C7H5N4Tl (C2/c, #15) | HSE06 | calculated band gap energy Eg of the free-standing monolayer: 4.16 eV
CAs2O5 (P1) | r2SCAN+rVV10 | calculated band gap energy Eg of the free-standing monolayer: 4.47 eV | calculated minimum direct band gap of the monolayer: 4.58 eV
IrAlBr6 (C2, #5) | r2SCAN+rVV10 | calculated band gap energy Eg of the free-standing monolayer: 2.52 eV | calculated minimum direct band gap of the monolayer: 2.53 eV | calculated Eg (monolayer, with SOC): 2.37 eV
ZrTe2 (P-3m1, #164) | r2SCAN+rVV10 | calculated band gap energy Eg of the free-standing monolayer: 0.00 eV